Q: What does rev-vdW-DF2 give for SiH2Cl2* dissociation to SiH2Cl* + Cl* over F-precovered (15.4 nm⁻²), Si-terminated C54-TiSi2(111) (supercell area of 1.36 nm²) (remark: this method missed its lab check on clean surfaces' barriers; the layer has a lower arrangement that the search missed; the surface itself rearranges; counts from the reactant's rearranged layer; may include a further rebuilding of the surface; it binds differently on the clean surface; the clean surface's value is doubtful)?
A: The ΔΔE_TS (covered − clean, each vs. gas phase) is 1.57 eV.

Task: estimate the optB88-vdW//rev-vdW-DF2 result for the ALD surface step IrCl(CO)3* + Si* → Ir(CO)3* + SiCl* on Ir(111) with 7.8 nm⁻² of preadsorbed Si (supercell area of 1.03 nm²) (remark: the same calculation in rev-vdW-DF2 missed its lab check on clean surfaces' barriers; the barrier may be far too high, as the path may not begin at the reactant's lowest pose; only an estimate, as no saddle converged).
Answer: ΔΔE_TS (covered − clean, each vs. gas phase) 2.32 eV

Q: What does RPBE//rev-vdW-DF2 give for CH3OH* → CH2OH* + H* on acac-precovered Rh(111) (1.3 acac/nm²) (1.57 nm² cell, acac: acetylacetonate) (remark: the clean surface's cell may differ in width)?
A: The ΔΔE_TS (covered − clean, each vs. gas phase) is -0.02 eV.

Q: What does rev-vdW-DF2 give for the reaction SiH3N(CH3)2* → SiH2N(CH3)2* + H* on Si-terminated Mo3Si(110) precovered with 16.3 O per nm² (1.35 nm² cell) (remark: this method missed its lab check on clean surfaces' barriers; the surface itself rearranges; counts from the reactant's rearranged layer; the top may be too high, as its layer is in a higher form than the reactant's; the search may have missed a lower arrangement of the layer; may include a further rebuilding of the surface; it binds differently on the clean surface)?
A: The ΔΔE_TS (covered − clean, each vs. gas phase) is 1.25 eV.

Task: estimate the RPBE//rev-vdW-DF2 result for the reaction SiH3CH3* → SiH2CH3* + H* on Si-terminated CoSi2(111) precovered with 0.7 iPr-dad per nm² (1.49 nm² cell, iPr-dad: 1,4-diisopropyl-1,4-diazabutadiene) (remark: DFT didn't follow the whole path; an earlier saddle may be higher; the clean surface's cell may differ in width).
Answer: ΔΔE_TS (covered − clean, each vs. gas phase) -0.22 eV

Q: What does r²SCAN+rVV10//rev-vdW-DF2 give for the reaction SiH3Cl* → SiH3* + Cl* on Co/Si-terminated CoSi(100) precovered with 2.6 acac per nm² (1.56 nm² cell, acac: acetylacetonate) (remark: the same calculation in rev-vdW-DF2 missed its lab check on clean surfaces' barriers; the barrier may be too high, as the path starts above the reactants' lowest state; the slab's lower magnetic state isn't used; the clean surface's cell may differ in width)?
A: The ΔΔE_TS (covered − clean, each vs. gas phase) is 1.33 eV.

Task: estimate the optB88-vdW//rev-vdW-DF2 result for the transfer of one hydrogen atom from AlH(CH3)2* to the surface, leaving Al(CH3)2*, on RhAl(110) (Al/Rh-terminated, 7.9 preadsorbed CH3/nm²) (supercell area of 1.01 nm²) (remark: the same calculation in rev-vdW-DF2 missed its lab check on clean surfaces' barriers; the surface itself rearranges; the layer rearranges into a higher form than its reference, and a lower one may exist; it binds differently on the clean surface; the clean surface's value is doubtful).
Answer: ΔΔE_TS (covered − clean, each vs. gas phase) 1.97 eV

Q: What does RPBE//rev-vdW-DF2 give for the reaction MoO2F2* → MoOF2* + O* on Mo(110) precovered with 10.7 O per nm² (1.12 nm² cell) (remark: the layer has a lower arrangement that the search missed; the barrier may be far too high, as the path may not begin at the reactant's lowest pose; the layer rearranges into a higher form than its reference, and a lower one may exist; the clean surface was searched harder than the layer)?
A: The ΔΔE_TS (covered − clean, each vs. gas phase) is 2.70 eV.